First-principles data

Ac2FeAlO6 (R-3, #148) by r2SCAN+U => mass that the first step gives off as O2 3.8 %
RbK2NaRu2O8 (P21/c, #14) by r²SCAN => mass that the first step gives off as O2 1.0 %
S6O18 (R-3), species: O2, start: crystal by r2SCAN+D4 => mass that the first step gives off as O2 20.0 %
Ba3Sb2O8 (R-3m, #166) by HSE06 => mass that the first step gives off as O2 2.0 %
Co2As2O7 (P-31m) by r2SCAN+U => mass that the first step gives off as O2 2.8 %
CaBiSiO4Cl (P2/c, #13) by r2SCAN+rVV10 => mass that the first step gives off as O2 6.4 %
Sn(PO4)Cl (C2/c, #15) by r²SCAN => mass that the first step gives off as O2 3.2 %
CoPO4 (Pnma) by r2SCAN+U => mass that the first step gives off as O2 5.2 %